Computed values

Compound & Symmetry & Method & Remark & Result & lab value \\
\hline
LiHoC$_2$N$_4$ & #15 & r²SCAN+rVV10 & 4f levels left out & calculated lowest direct bandgap 4.12 eV & - \\
Ac4BiO4Br & C2/m & HSE06 & - & calculated lowest direct bandgap 0.59 eV & - \\
H$_2$O (water) & #141 & HSE06 & - & calculated lowest direct bandgap 7.80 eV & H2O (ice, P63/mmc): optical gap 7.4 eV (ultraviolet absorption edge) \\
NbSiSeBr7 & C2 & r²SCAN+rVV10 & - & calculated lowest direct bandgap 1.76 eV & - \\
SrLi$_2$As$_2$ & #12 & HSEsol & - & calculated lowest direct bandgap 0.36 eV; calculated density 3.96 g/cm³; E$_{hull}$ (compound itself excluded from the hull) 45 meV/atom & - \\
Au$_7$P$_{10}$I & #162 & HSE06 & - & calculated lowest direct bandgap 1.11 eV & - \\
LiAsO$_2$ (lithium metaarsenite) & #15 & HSE06 & - & calculated lowest direct bandgap 5.29 eV & - \\
Cs2MgGe4 & Fddd & HSE06 & - & calculated lowest direct bandgap 2.08 eV & - \\